Computed values

According to DFT-r2SCAN, B on N's site next to interstitial H in h-BN [P63/mmc] (at the measured lattice, charge +1, Cs symmetry) has a mean bond length d_H–B from the defect H to its 2 nearest B atoms (96-atom host supercell, 1×1×1 k-mesh) of 1.284 Å and a total spin moment m_spin of 0 Bohr magnetons.